DFT results

SrAs2Se2S2 [P1, triclinic]; r²SCAN; arithmetic mean of the Voigt and Reuss shear moduli: 8.79 GPa; modulus of elasticity (Hill average): 23.14 GPa; SrAs2S4–SrAs2Se4 mixing energy (P1 endmembers as reference): -3.455 meV/atom; Poisson's ratio from the Hill-averaged bulk and shear moduli: 0.316; longitudinal sound velocity vl (polycrystalline): 2.908 km/s; transverse wave speed cT in a polycrystalline solid: 1.510 km/s
CoGe [Pnma, orthorhombic], (0 0 1)-oriented surface, film thickness 9.1 Å; r²SCAN; mean nearest-neighbour distance: 2.312 Å; distance between the top and bottom atomic planes of the slab: 7.999 Å; shortest interatomic contact: 2.295 Å
Zn2NI [Pnma], (100) surface, 9.5 Å film; HISS (remark: doubtful: it includes the strain energy of another functional's geometry); surface formation energy: 0.6 J m⁻²
RhNi3Si2 [Pmc21, orthorhombic], (0 1 0)-oriented surface, film thickness 6.9 Å; r²SCAN; workfunction: 4.7 eV
TiS2I2, Cl substituting for S (site 1 of 2) in a sheet, 1 in 12; GGA-PBEsol (remark: doubtful); electron affinity: 5.2 eV
RbZn4P3 [R-3m, rhombohedral], neutral phosphorus vacancy (4-fold site), cell size N_atoms = 32; r²SCAN (remark: doubtful: the moment doesn't fit the electron count, so bands are partly filled on this k-mesh); net magnetic moment of the simulation cell (spin only): 0.778 μB; maximum site-projected spin moment: 0.093 μB
SrSc2Te4 [P21/m, monoclinic], sulfur replacing tellurium (next to 3 Sc), sublattice concentration 1/16; r²SCAN; unit-cell edge length a: 4.247 Å; b lattice parameter: 14.59 Å; c-axis lattice parameter: 7.239 Å; average bond length at the dopant site (3 nearest neighbors): 2.628 Å; relative change in volume per atom: -1.859 %
CoCu [R-3m, rhombohedral], (11-20)-oriented surface, film thickness 5.0 Å; PBEsol+DMFT; highest long-lived on-site d-electron moment in the paramagnetic (PM) phase: 1.354 μB; max. d-shell μ_inst: 1.774 μB; quasiparticle mass renormalisation: 3.038
L12 TiPd3 [Pm-3m, cubic], tantalum replacing titanium, sublattice concentration 1/8; GGA-PBEsol; substitution energy E_sub: 1.1 eV
Ga2Te5 [C2/m, monoclinic], sheet, 1-layer; r²SCAN+D3(BJ); cleaving energy: 0.3 J m⁻²
TaMoN [P4/nmm], Mn substituting for Ta, 1 in 8; optB88-vdW; density of states within about 0.4 eV of the Fermi energy: 0.338 states/eV per atom; spin polarisation in the vicinity of the Fermi level: 12.71 %; net magnetic moment of the simulation cell (spin only): 3.894 μB; maximum site-projected spin moment: 3.628 μB
CrNi6Sn [P4/mmm, tetragonal], manganese replacing chromium, sublattice concentration 1/4; r²SCAN (remark: doubtful: the cells may be in different spin or electronic states, so their differences needn't come from the stated change); unit-cell edge length a: 3.633 Å; c-axis lattice parameter: 7.177 Å; average bond length at the dopant site (12 nearest neighbors): 2.524 Å; relative change in volume per atom: 0.880 %
HfPtSi [Pnma, orthorhombic], iron replacing platinum, sublattice concentration 1/8; r²SCAN; net magnetic moment of the simulation cell (spin only): 1.977 μB; maximum site-projected spin moment: 2.151 μB
c-Hf3N4, rhodium replacing hafnium, sublattice concentration 1/12; BEEF-vdW; substitution energy E_sub: 6.6 eV
Mg4CuGa [C2/c, monoclinic], (0 0 1)-oriented surface, film thickness 7.2 Å; DFT-LDA; calculated energy band gap: 0.0 eV
PtTe5 [P2/m], (100) surface, 20.4 Å film; GGA-PBEsol; calculated energy band gap: 0.0 eV